Relaxed structures from a DFT study of Al on Si's site next to Sn on Si's site in SiO2 (P3221)

They can include metastable forms and reference structures, such as a clean host or a free molecule. Learned potentials proposed many of the starting structures, and made any amorphous part.

A periodic cell (AlO96Si46Sn, charge -2, net moment 1 μB), relaxed in HSE06:
144
Lattice="-12.2981 4.2602 0 -2.4596 -12.7805 0 7.3788 4.2602 10.8321" pbc="T T T"
Si -8.511 -6.267 0.024
Al -13.483 -5.918 0.003
Si -8.392 2.269 0.007
Si -5.993 -10.557 0.061
O -7.047 -5.988 0.645
O -11.845 -5.876 0.578
O -2.22 -5.948 0.641
O -9.586 -1.812 0.644
O -4.645 -1.789 0.639
O -6.9 2.169 0.612
O -4.537 -10.273 0.655
O -12.003 2.36 0.664
O -4.625 -6.774 1.146
O -2.19 -2.571 1.111
O -12.058 -2.532 1.106
O -7.105 -2.513 1.124
O -9.462 -6.728 1.232
O -9.459 1.821 1.16
O -2.071 -10.908 1.32
O -4.451 1.688 1.279
Si -10.977 -6.456 1.756
Si -6.069 -6.513 1.81
Si -1.199 -6.496 1.764
Si -8.55 -2.269 1.788
Si -3.617 -2.272 1.789
Si -5.946 1.853 1.841
Si -10.919 1.995 1.797
Si -3.537 -10.735 1.853
O -11.515 -7.834 2.417
O -6.621 -7.881 2.456
O -1.734 -7.822 2.493
O -9.03 -3.642 2.464
O -4.15 -3.614 2.496
O -6.438 0.498 2.55
O -11.36 0.611 2.504
O -1.648 0.667 2.487
O -1.027 -5.351 2.894
O -8.459 -1.127 2.924
O -3.498 -1.126 2.913
O 1.381 -1.104 2.918
O -5.987 3.048 2.92
O -3.617 -9.605 3.027
O -10.91 -5.394 2.996
O -5.987 -5.396 2.968
Si -7.565 -8.561 3.575
Si -2.643 -8.488 3.644
Si -9.955 -4.278 3.624
Si -5.081 -4.253 3.649
Si -0.081 -4.259 3.595
Si -7.51 -0.033 3.626
Si -2.584 0.006 3.605
Si -9.98 4.303 3.552
O -8.603 -7.49 4.183
O -1.014 -3.102 4.208
O -8.441 1.153 4.195
O -3.559 -7.368 4.342
O -10.842 -3.124 4.306
O -6.033 -3.131 4.299
O -3.552 1.104 4.278
O 1.383 1.139 4.27
O -9.001 -4.935 4.744
O -9.05 3.647 4.706
O -4.17 3.606 4.739
O -1.662 -9.13 4.761
O -4.147 -4.882 4.796
O 0.778 -4.914 4.793
O -6.67 -0.651 4.839
O -1.664 -0.639 4.763
Si -8.551 -6.361 5.336
Si -1.17 -2.03 5.407
Si -3.65 2.241 5.416
Si -8.547 2.269 5.358
Si 1.298 2.268 5.41
Si 1.324 -6.272 5.464
Si -3.643 -6.241 5.495
Si -6.098 -2.015 5.475
O -7.038 -6.284 5.837
O -7.105 2.513 6.026
O -2.172 -5.995 6.105
O 0.258 -1.792 6.114
O -4.634 -1.729 6.054
O -2.206 2.493 6.083
O 2.741 2.499 6.09
O -9.562 -1.723 6.162
O -2.205 -2.571 6.494
O 2.729 -2.494 6.5
O -7.082 6.006 6.544
O 0.276 -6.803 6.568
O -7.128 -2.488 6.605
O -4.67 1.746 6.56
O 0.269 1.776 6.551
O -4.631 -6.757 6.651
Si -6.163 -6.622 7.164
Si -1.158 -6.517 7.241
Si -3.66 -2.368 7.201
Si 1.314 -2.267 7.233
Si -6.129 1.977 7.199
Si -1.178 1.995 7.222
Si 3.781 2.007 7.221
Si -8.524 -2.183 7.333
O -4.202 -3.743 7.735
O -6.68 0.615 7.826
O -4.16 4.707 7.75
O -1.695 -7.892 7.881
O 3.252 -7.839 7.939
O 0.851 -3.641 7.933
O -1.667 0.608 7.864
O 3.275 0.634 7.894
O -6.44 -5.535 8.262
O -3.472 -1.224 8.341
O -1.01 -5.412 8.396
O 1.409 -1.119 8.363
O -6.066 3.072 8.381
O -1.088 3.11 8.382
O 3.882 3.129 8.371
O 3.756 -5.285 8.452
Si -2.597 -0.071 9.004
Si 2.3 0.037 9.033
Si -5.072 4.192 8.971
Si -0.181 4.27 9.035
Si 2.353 -8.533 9.065
Si -0.096 -4.284 9.077
Si 4.688 -4.112 9.081
Sn -5.374 -4.199 9.327
O -6.265 -2.451 9.317
O 3.696 -2.876 9.501
O -3.542 1.068 9.647
O 1.335 1.193 9.605
O -5.991 5.334 9.638
O -1.017 -3.139 9.717
O -1.133 5.378 9.684
O 1.399 -7.435 9.751
O -4.136 3.569 10.129
O 0.802 -4.939 10.248
O -1.636 -0.643 10.167
O 5.734 3.574 10.201
O 0.767 3.652 10.19
O -3.633 -4.794 10.279
O 3.155 -0.504 10.288
O -6.794 -0.12 10.412
Si 3.712 -1.932 10.808
Si -3.646 2.19 10.794
Si 6.237 2.174 10.812
Si 1.282 2.265 10.81

A periodic cell (AlO96Si46Sn, net moment 1 μB), relaxed in HSE06:
144
Lattice="-12.2981 4.2602 0 -2.4596 -12.7805 0 7.3788 4.2602 10.8321" pbc="T T T"
Si -8.501 -6.275 0.029
Si -11.031 -2.039 0.017
Si -6.094 -1.984 0.003
Si -8.501 2.184 0.092
Al -13.432 -5.885 0.164
O -4.587 -10.252 0.632
O -11.798 -5.983 0.588
O -7.031 -6.002 0.626
O -2.191 -5.994 0.63
O -4.633 -1.78 0.647
O -11.968 2.437 0.598
O -9.58 -1.78 0.661
O -7.02 2.354 0.671
O -2.163 -2.513 1.138
O -9.425 -6.791 1.244
O -4.607 -6.752 1.177
O -12.047 -2.517 1.175
O -7.101 -2.488 1.156
O -9.523 1.633 1.211
O -4.547 1.71 1.173
O -2.137 -10.947 1.303
Si -3.639 -10.756 1.837
Si -10.919 -6.52 1.802
Si -6.064 -6.503 1.814
Si -1.211 -6.517 1.799
Si -8.553 -2.254 1.808
Si -3.615 -2.268 1.801
Si -5.999 1.915 1.829
Si -10.99 1.957 1.799
O -11.507 -7.881 2.441
O -1.755 -7.899 2.436
O -1.729 0.634 2.417
O -6.596 -7.88 2.456
O 0.75 -3.66 2.451
O -9.042 -3.634 2.468
O -4.135 -3.629 2.487
O -6.514 0.548 2.499
O 1.374 -1.135 2.906
O -3.625 -9.649 3.017
O -10.885 -5.423 2.996
O -6.008 -5.38 2.972
O -1.117 -5.417 2.978
O -3.537 -1.151 2.961
O -8.485 -1.119 2.952
O -5.954 3.063 2.952
Si -7.53 -8.541 3.592
Si -2.655 -8.519 3.631
Si -9.959 -4.277 3.627
Si -5.074 -4.253 3.641
Si -0.163 -4.289 3.619
Si -7.538 -0.003 3.616
Si -2.613 0 3.6
Si -10.009 4.277 3.569
O -8.543 -7.449 4.203
O 1.34 1.138 4.23
O -8.455 1.174 4.219
O -3.577 -7.39 4.308
O -10.889 -3.149 4.297
O -6.002 -3.121 4.32
O -1.074 -3.137 4.273
O -3.546 1.12 4.28
O -1.616 -0.606 4.714
O -9.107 3.652 4.749
O -1.688 -9.146 4.759
O -9.004 -4.908 4.764
O -4.153 -4.896 4.799
O 0.792 -4.911 4.76
O -6.67 -0.631 4.814
O -4.132 3.637 4.76
Si -8.56 -6.331 5.362
Si 1.328 -6.271 5.433
Si -1.106 -1.973 5.387
Si 1.277 2.246 5.4
Si -8.544 2.29 5.382
Si -3.638 2.255 5.424
Si -3.637 -6.265 5.46
Si -6.073 -1.972 5.451
O -7.067 -6.198 5.945
O 0.345 -1.751 6.039
O -4.598 -1.645 6.016
O -7.085 2.592 5.994
O -2.173 -6.03 6.084
O -9.514 -1.754 6.08
O -2.199 2.494 6.1
O 2.729 2.477 6.056
O -7.098 6.001 6.545
O 0.309 -6.749 6.589
O 2.782 -2.489 6.564
O -2.12 -2.407 6.557
O -4.67 1.762 6.56
O 0.265 1.755 6.558
O -4.627 -6.749 6.65
O -7.027 -2.45 6.675
Si -6.154 -6.695 7.169
Si -1.146 -6.509 7.232
Si -3.589 -2.187 7.151
Si 1.333 -2.241 7.22
Si -6.139 2.013 7.165
Si -1.172 2.001 7.24
Si 3.756 2.003 7.205
Si -8.519 -2.21 7.268
O -4.115 -3.622 7.655
O -6.756 0.638 7.713
O -4.183 4.674 7.768
O -1.661 -7.883 7.893
O -9.008 -3.616 7.881
O 0.803 -3.613 7.878
O -1.682 0.627 7.907
O 3.253 0.641 7.894
O 3.86 3.145 8.338
O -6.33 -5.654 8.391
O -1.076 -5.373 8.372
O 3.791 -5.358 8.434
O -3.547 -1.155 8.389
O 1.387 -1.113 8.372
O -6.083 3.044 8.406
O -1.074 3.135 8.385
Si 2.349 -8.528 9.014
Si -0.128 -4.253 9.032
Si 2.291 0.04 9.039
Si -7.61 0.132 8.991
Si -5.106 4.172 9.004
Si -0.153 4.28 9.037
Sn -5.195 -4.296 9.061
Si -2.61 -0.024 9.058
O 3.718 -2.972 9.574
O 1.337 1.191 9.64
O -6.004 5.346 9.642
O 1.418 -7.399 9.679
O -1.066 -3.13 9.697
O -6.429 -2.898 9.741
O -3.564 1.094 9.704
O -1.102 5.433 9.661
O 0.789 -4.909 10.184
O -1.675 -0.651 10.209
O -6.616 -0.264 10.169
O -4.164 3.589 10.174
O 5.74 3.593 10.154
O 0.762 3.671 10.22
O 3.182 -0.536 10.256
O -4.065 -4.867 10.472
Si 1.341 -6.275 10.829
Si 3.722 -1.945 10.822
Si 6.235 2.205 10.802

A periodic cell (AlO96Si46Sn, charge +1, net moment 2 μB), relaxed in HSE06:
144
Lattice="-12.2981 4.2602 0 -2.4596 -12.7805 0 7.3788 4.2602 10.8321" pbc="T T T"
Si -8.509 -6.247 0.017
Si -11.016 -2.032 0.011
Si -6.066 -1.989 0.01
Si -13.532 -6.049 0.072
Si -8.449 2.199 0.078
O -4.585 -10.237 0.628
O -12.008 -5.989 0.576
O -2.176 -6.025 0.631
O -9.558 -1.769 0.632
O -11.927 2.487 0.555
O -7.063 -6.066 0.683
O -4.602 -1.792 0.657
O -6.978 2.387 0.661
O -4.609 -6.819 1.135
O -9.569 -6.747 1.124
O -12.023 -2.503 1.183
O -7.084 -2.48 1.158
O -2.116 -2.505 1.16
O -9.492 1.717 1.21
O -4.526 1.695 1.178
O -2.133 -10.827 1.302
Si -6.045 -6.572 1.819
Si -11.022 -6.49 1.762
Si -1.19 -6.521 1.803
Si -8.547 -2.259 1.788
Si -3.58 -2.264 1.811
Si -5.982 1.895 1.827
Si -10.969 1.996 1.781
Si -3.638 -10.679 1.853
O -11.567 -7.862 2.408
O -9.058 -3.638 2.437
O -11.53 0.622 2.397
O -6.578 -7.939 2.478
O -1.73 -7.874 2.483
O -4.094 -3.615 2.522
O -6.53 0.522 2.456
O -1.658 0.687 2.453
O -10.966 -5.366 2.914
O -8.513 -1.126 2.936
O -3.484 -1.119 2.946
O 1.355 -1.134 2.933
O -3.657 -9.579 3.027
O -5.938 -5.443 2.959
O -1.109 -5.386 2.958
O -5.943 3.009 2.979
Si -7.54 -8.573 3.606
Si -9.997 -4.267 3.583
Si -5.087 -4.259 3.622
Si -0.117 -4.291 3.568
Si -7.553 -0.014 3.585
Si -2.595 0.047 3.591
Si -10.005 4.279 3.583
Si -2.658 -8.482 3.656
O -8.59 -7.481 4.158
O -6.118 -3.16 4.199
O -1.009 -3.085 4.217
O -8.458 1.174 4.184
O -3.571 -7.336 4.321
O -10.899 -3.129 4.276
O -3.534 1.145 4.285
O 1.348 1.131 4.257
O -9.069 -4.949 4.709
O 0.814 -4.883 4.733
O -1.623 -0.575 4.747
O -9.061 3.647 4.729
O -1.708 -9.142 4.777
O -6.696 -0.648 4.788
O -4.165 3.642 4.811
O -4.205 -4.842 4.853
Si -8.6 -6.359 5.315
Si -0.977 -1.914 5.298
Si 1.317 -6.259 5.419
Si -6.144 -2.039 5.362
Si -8.518 2.271 5.365
Si -3.63 2.265 5.449
Si 1.283 2.258 5.413
Si -3.669 -6.229 5.482
O -7.09 -6.239 5.863
O -4.65 -1.835 5.898
O -7.068 2.493 6.021
O -2.215 -5.967 6.119
O -9.543 -1.744 6.094
O 0.381 -1.682 6.082
O -2.181 2.515 6.098
O 2.739 2.49 6.057
O -1.969 -2.572 6.487
O 2.789 -2.503 6.538
O -7.101 5.988 6.533
O 0.271 -6.716 6.554
O -7.076 -2.518 6.598
O -4.634 1.732 6.593
O 0.282 1.758 6.573
O -4.664 -6.737 6.658
Si -6.209 -6.718 7.114
Al -3.601 -2.201 7.144
Si -1.167 -6.483 7.233
Si -8.53 -2.243 7.248
Si -6.105 1.961 7.203
Si -1.157 2.02 7.242
Si 3.759 1.996 7.205
Si 1.378 -2.25 7.251
O -4.111 -3.846 7.695
O -4.208 4.659 7.748
O -6.631 0.569 7.816
O -1.664 -7.864 7.887
O -9.027 -3.64 7.867
O 0.807 -3.622 7.862
O -1.666 0.642 7.896
O 3.256 0.626 7.884
O -6.476 -5.649 8.304
O -1.085 -5.351 8.379
O 3.831 -5.399 8.426
O 1.423 -1.143 8.409
O -6.09 3.028 8.415
O -1.062 3.141 8.395
O 3.857 3.122 8.355
O -3.378 -1.224 8.483
Si 2.339 -8.536 9.015
Si -0.124 -4.24 9.035
Si -7.573 0.061 9.022
Si -5.113 4.162 8.999
Si -0.127 4.275 9.042
Si -2.542 0.002 9.091
Si 2.323 0.03 9.054
Sn -5.398 -4.398 9.194
O 3.779 -3.018 9.575
O 1.423 -7.391 9.673
O -1.051 -3.081 9.659
O -6.32 -2.83 9.67
O -3.554 1.084 9.711
O 1.368 1.172 9.661
O -5.995 5.342 9.652
O -1.081 5.413 9.685
O 0.78 -4.901 10.193
O -1.567 -0.56 10.244
O -4.155 3.589 10.16
O 5.744 3.598 10.157
O 0.81 3.665 10.205
O 3.221 -0.566 10.255
O -6.663 -0.397 10.287
O -3.995 -4.861 10.381
Si 1.342 -6.272 10.827
Si 3.744 -1.982 10.817
Si 6.249 2.213 10.798

A periodic cell (AlO96Si46Sn, net moment 1 μB), relaxed in HSE06:
144
Lattice="-12.2981 4.2602 0 -2.4596 -12.7805 0 7.3788 4.2602 10.8321" pbc="T T T"
Si -6.075 -1.985 0.006
Si -8.474 2.226 0.029
Si -13.533 -6.075 0.058
Si -11.016 -1.977 0.053
O -4.606 -10.217 0.605
O -12.023 -6.007 0.603
O -11.987 2.467 0.598
O -7.083 -6.076 0.66
O -2.202 -6.02 0.652
O -4.627 -1.761 0.675
O -9.572 -1.707 0.708
O -7.012 2.378 0.658
O -9.575 -6.758 1.123
O -4.632 -6.819 1.148
O -7.1 -2.49 1.143
O -2.165 -2.541 1.13
O -9.517 1.725 1.146
O -12.04 -2.482 1.195
O -4.551 1.744 1.171
O -2.157 -10.846 1.274
Si -3.661 -10.694 1.821
Si -6.078 -6.574 1.81
Si -11.025 -6.51 1.773
Si -1.205 -6.504 1.824
Si -8.54 -2.255 1.817
Si -3.601 -2.271 1.815
Si -6.009 1.91 1.822
Si -10.981 1.967 1.767
O -11.547 -7.881 2.432
O -9.059 -3.644 2.437
O -11.482 0.569 2.379
O -1.706 0.678 2.401
O -6.603 -7.943 2.474
O -1.737 -7.868 2.496
O -4.149 -3.63 2.483
O -6.511 0.527 2.475
O -10.955 -5.381 2.924
O -5.996 -5.44 2.947
O 1.387 -1.167 2.92
O -3.661 -9.601 3.004
O -1.117 -5.37 2.969
O -8.439 -1.166 3.002
O -3.471 -1.157 2.973
O -5.984 3.027 2.976
Si -7.548 -8.584 3.613
Si -2.663 -8.515 3.65
Si -9.992 -4.276 3.587
Si -5.098 -4.286 3.609
Si -0.119 -4.258 3.567
Si -7.486 -0.037 3.631
Si -2.552 0.009 3.599
Si -9.989 4.233 3.593
O -8.568 -7.483 4.2
O -6.095 -3.187 4.243
O -0.975 -3.049 4.173
O -3.588 -7.399 4.339
O -10.892 -3.138 4.28
O -8.402 1.127 4.254
O -3.513 1.098 4.298
O 1.364 1.085 4.268
O -9.055 -4.949 4.712
O 0.814 -4.889 4.722
O -1.531 -0.566 4.703
O -9.029 3.608 4.731
O -1.71 -9.193 4.759
O -4.184 -4.902 4.782
O -6.586 -0.669 4.811
O -4.161 3.6 4.791
Si -8.586 -6.348 5.343
Si -0.962 -1.937 5.347
Si 1.315 -6.253 5.409
Si -6.124 -2.083 5.417
Si -3.614 2.232 5.443
Si 1.276 2.214 5.415
Si -8.478 2.255 5.406
Si -3.663 -6.257 5.468
O -7.087 -6.208 5.911
O 0.537 -1.716 5.912
O -4.652 -1.917 6.041
O -7.017 2.515 6.033
O -2.205 -6.007 6.093
O -9.548 -1.736 6.095
O -2.168 2.509 6.09
O 2.729 2.47 6.062
O 0.281 -6.726 6.55
O -7.109 -2.547 6.606
O 2.873 -2.5 6.617
O -1.848 -2.413 6.567
O -4.608 1.715 6.606
O 0.276 1.726 6.581
O -7.102 6.01 6.553
O -4.656 -6.736 6.657
Si -6.188 -6.694 7.152
Si -1.16 -6.486 7.219
Al -3.387 -2.155 7.187
Si 1.386 -2.232 7.186
Si -6.074 1.96 7.221
Si -1.165 1.997 7.246
Si 3.75 1.997 7.216
Si -8.554 -2.246 7.259
O -4.115 -3.758 7.492
O 0.808 -3.592 7.834
O -6.634 0.577 7.822
O -4.201 4.673 7.76
O -1.641 -7.87 7.884
O 3.232 -7.897 7.877
O -1.709 0.642 7.912
O 3.27 0.622 7.895
O -6.394 -5.646 8.363
O 3.83 -5.4 8.431
O -1.085 -5.342 8.351
O 1.39 -1.115 8.353
O -6.049 3.017 8.443
O -1.052 3.137 8.382
O 3.822 3.129 8.361
O -3.521 -1.161 8.554
Si 2.304 -8.532 9.028
Sn -5.264 -4.277 9.018
Si -0.136 -4.209 8.991
Si 2.303 0.02 9.036
Si -7.568 0.056 9.03
Si -5.102 4.183 9.016
Si -0.125 4.278 9.027
Si -2.603 0.012 9.109
O -1.078 -3.077 9.642
O 3.779 -3.037 9.598
O -6.014 5.361 9.629
O -1.077 5.426 9.644
O 1.386 -7.382 9.675
O -6.318 -2.852 9.663
O -3.532 1.163 9.744
O 1.374 1.179 9.656
O 0.767 -4.876 10.156
O 3.184 -0.593 10.242
O -4.155 3.648 10.204
O 5.697 3.6 10.172
O 0.794 3.667 10.205
O -3.985 -4.838 10.315
O -1.604 -0.554 10.252
O -6.656 -0.409 10.288
Si 1.316 -6.241 10.811
Si -1.157 -1.985 10.831
Si 3.726 -1.991 10.828
Si 6.22 2.212 10.799

A periodic cell (AlO96Si46Sn, charge -1), relaxed in HSE06:
144
Lattice="-12.2981 4.2602 0 -2.4596 -12.7805 0 7.3788 4.2602 10.8321" pbc="T T T"
Si -6 -10.515 0.012
Si -8.513 -6.281 0.033
Si -11.032 -2.063 0
Al -13.5 -6.007 0.077
Si -8.491 2.229 0.053
O -11.837 -6.005 0.548
O -7.046 -6.003 0.638
O -2.199 -5.984 0.633
O -9.581 -1.805 0.65
O -4.624 -1.783 0.648
O -11.96 2.433 0.623
O -7.003 2.383 0.639
O -4.563 -10.225 0.654
O -4.615 -6.763 1.15
O -7.095 -2.49 1.141
O -2.151 -2.518 1.129
O -9.45 -6.78 1.239
O -12.05 -2.526 1.159
O -9.491 1.674 1.197
O -4.536 1.731 1.169
O -2.104 -10.863 1.423
Si -10.964 -6.506 1.765
Si -6.06 -6.51 1.808
Si -1.212 -6.525 1.79
Si -8.547 -2.262 1.797
Si -3.596 -2.268 1.797
Si -5.996 1.935 1.803
Si -10.955 1.964 1.8
Si -3.601 -10.707 1.873
O -11.505 -7.87 2.449
O -11.482 0.588 2.447
O -1.735 0.677 2.427
O -6.593 -7.88 2.461
O -1.763 -7.874 2.469
O -9.026 -3.64 2.464
O -4.114 -3.631 2.48
O -6.52 0.563 2.461
O -1.088 -5.401 2.949
O -8.47 -1.122 2.935
O 1.397 -1.147 2.928
O -5.955 3.066 2.946
O -10.905 -5.402 2.962
O -5.983 -5.387 2.965
O -3.515 -1.147 2.952
O -3.699 -9.602 3.065
Si -7.522 -8.549 3.596
Si -2.67 -8.511 3.642
Si -9.961 -4.285 3.61
Si -5.059 -4.251 3.633
Si -0.127 -4.288 3.598
Si -7.52 -0.003 3.592
Si -2.599 0.011 3.596
Si -9.988 4.275 3.578
O -8.523 -7.46 4.228
O -1.03 -3.118 4.233
O -8.444 1.16 4.211
O -3.558 -7.359 4.326
O -10.868 -3.145 4.293
O -5.999 -3.115 4.282
O -3.552 1.096 4.307
O 1.363 1.113 4.275
O -9.007 -4.926 4.743
O -1.591 -0.599 4.699
O -9.062 3.643 4.743
O -1.696 -9.157 4.759
O -4.145 -4.876 4.802
O 0.8 -4.915 4.759
O -6.624 -0.62 4.774
O -4.126 3.618 4.759
Si -8.543 -6.328 5.373
Si 1.34 -6.273 5.435
Si -6.059 -1.973 5.426
Si -1.082 -1.969 5.363
Si -3.628 2.244 5.435
Si 1.285 2.248 5.411
Si -8.525 2.273 5.379
Si -3.628 -6.241 5.477
O -7.059 -6.174 5.967
O -4.583 -1.679 5.999
O 0.363 -1.746 6.029
O -7.069 2.536 6.01
O -2.164 -5.999 6.101
O -9.516 -1.747 6.097
O -2.184 2.49 6.102
O 2.736 2.501 6.069
O -2.097 -2.422 6.517
O -4.62 -6.757 6.643
O 0.308 -6.762 6.575
O 2.788 -2.499 6.552
O -7.042 -2.443 6.615
O -4.647 1.763 6.588
O 0.281 1.759 6.578
O -7.091 6.014 6.552
Si -3.57 -2.245 7.128
Si -6.134 -6.673 7.193
Si -1.137 -6.508 7.234
Si 1.344 -2.24 7.213
Si -6.119 1.988 7.196
Si -1.162 1.998 7.247
Si 3.766 2.025 7.214
Si -8.497 -2.199 7.278
O -4.051 -3.687 7.617
O -6.69 0.614 7.781
O -4.176 4.678 7.755
O -1.66 -7.887 7.881
O -8.997 -3.609 7.875
O 0.804 -3.604 7.877
O -1.673 0.622 7.905
O 3.266 0.658 7.898
O 3.872 3.164 8.348
O -6.27 -5.666 8.423
O -1.037 -5.393 8.389
O 3.794 -5.332 8.425
O -3.513 -1.188 8.351
O 1.405 -1.106 8.359
O -6.082 3.059 8.404
O -1.067 3.129 8.395
Si 2.375 -8.513 9.022
Si -0.108 -4.254 9.041
Si -2.611 -0.049 9.039
Si 2.303 0.044 9.036
Si -7.589 0.119 9.046
Si -5.088 4.176 8.995
Si -0.144 4.281 9.036
Sn -5.238 -4.178 9.055
O 3.722 -2.938 9.533
O -6.402 -2.813 9.569
O 1.344 1.194 9.633
O -5.978 5.348 9.647
O 1.451 -7.382 9.693
O -1.055 -3.139 9.705
O -3.566 1.07 9.686
O -1.088 5.423 9.664
O 0.823 -4.891 10.19
O -1.669 -0.657 10.196
O -4.147 3.571 10.154
O 5.751 3.59 10.159
O 0.786 3.673 10.208
O 3.182 -0.527 10.261
O -6.699 -0.241 10.3
O -4.044 -4.85 10.403
Si 3.726 -1.948 10.806
Si 6.258 2.21 10.804
Si 1.297 2.277 10.828
